DFT results

C₁₆H₂₈CuN₄O₁₄ in P1̄ by r2SCAN+rVV10 => electron effective mass along the b axis 27 m₀
Sm₃ReO₈ in P2₁/c by r²SCAN => electron effective mass me* at 27° to [101] 1.6 m₀, electron effective mass along the b axis 2.5 m₀, electron effective mass me* at 12° to [101̄] 18 m₀
C₁₆H₁₂CdN₁₀S₂ in P1̄ by r2SCAN+rVV10 => electron effective mass along a direction 4° from [100] 2.6 m₀, conduction-band effective mass at 4° to the b direction 6.8 m₀
InRhPuO₆ in P3̄1c by r²SCAN => ab-plane effective electron mass 34 m₀
C₈H₆ClF₃N₂O₄ in P1̄ by r2SCAN+rVV10 => electron m* (∥ c) 5.3 m₀, electron effective mass along a direction 9° from [100] 11 m₀
RbTlTe₅ in Cm by r2SCAN+rVV10 => electron effective mass me* at 23° to [101] 0.055 m₀, electron effective mass perpendicular to that direction 0.94 m₀
β-manganese orthogermanate by r2SCAN+U => electron effective mass along the b axis 0.34 m₀, electron m* (∥ c) 0.36 m₀, a-axis electron effective mass 0.38 m₀
BaLaON in Pmc2₁ by r²SCAN => a-axis electron effective mass 0.39 m₀, electron m* (∥ c) 0.46 m₀, electron effective mass along the b axis 0.46 m₀
tetragonal yttrium oxyfluoride by r²SCAN => ab-plane effective electron mass 0.54 m₀, electron m* (∥ c) 0.66 m₀
Fr₂Li₂P₂S₆ in C2/m by r2SCAN+rVV10 => electron effective mass along the b axis 0.41 m₀, effective mass of electrons at an angle of 4° to the normal of the ab plane 0.97 m₀, electron effective mass along a direction 4° from [100] 3.7 m₀
Sr₂SnAsP in P2₁/m by r2SCAN+rVV10 => electron effective mass along the b axis 0.14 m₀, electron m* (∥ c) 0.49 m₀, effective electron mass along a* 1.4 m₀
Ba4BiAsO in I4mm by r2SCAN+rVV10 => ab-plane effective electron mass 0.20 m₀, electron m* (∥ c) 1.0 m₀
C₁₅H₁₂N₄OS in P1̄ by r2SCAN+rVV10 => effective electron mass at 17° to the c direction 1.9 m₀, electron effective mass along a direction 22° from [100] 8.8 m₀, electron effective mass m* along a direction tilted 21° from the reciprocal axis b* 11 m₀
AgCoPdO₄ in Imma by r2SCAN+U => a-axis electron effective mass 0.70 m₀, electron m* (∥ c) 0.84 m₀, electron effective mass along the b axis 0.93 m₀
NiS₂ (nickel disulfide) in R3̄m by r2SCAN+rVV10 => ab-plane effective electron mass 0.39 m₀, electron m* (∥ c) 0.76 m₀
Tl₃HoI₆ in C2 by r2SCAN+rVV10 => electron effective mass along the b axis 0.54 m₀, electron effective mass along a direction 17° from [100] 0.60 m₀, effective mass of electrons at an angle of 17° to the normal of the ab plane 0.71 m₀
Ba₅O(PO₄)₃ in P6₃/m by r²SCAN => electron m* (∥ c) 9.0 m₀
RbCaZnCl₅ in C2/c by r2SCAN+rVV10 => electron effective mass along the b axis 0.46 m₀, electron effective mass me* at 13° to [101] 0.48 m₀, electron effective mass me* at 8° to [101̄] 0.57 m₀
Mn₆O₁₁F in P1 by r2SCAN+U => electron effective mass along a direction 21° from [100] 1.0 m₀, electron effective mass me* at 23° to [11̄0] 2.1 m₀, effective mass of electrons at an angle of 15° to the normal of the ab plane 12 m₀
Ag2MgP2S6 in C2/c by r²SCAN => electron effective mass along the b axis 0.24 m₀, a-axis electron effective mass 0.25 m₀, effective mass of electrons along the ab-plane normal 11 m₀
CsNi₂S₃ in P3̄m1 by r²SCAN => ab-plane effective electron mass 0.53 m₀
Na₂Ag₂CdBr₆ in C2/m by r2SCAN+rVV10 => electron effective mass me* at 4° to [101] 0.31 m₀, electron effective mass along the b axis 0.33 m₀, electron effective mass me* at 6° to [101̄] 0.35 m₀
CaMg₂Br₆ in C2/m by r2SCAN+rVV10 => electron effective mass along the b axis 0.38 m₀, effective mass of electrons at an angle of 12° to the normal of the ab plane 0.45 m₀, electron effective mass along a direction 12° from [100] 0.71 m₀
Ba₂Sb₂O₇ in Imma by r²SCAN => electron effective mass along the b axis 0.33 m₀, a-axis electron effective mass 0.36 m₀, electron m* (∥ c) 0.37 m₀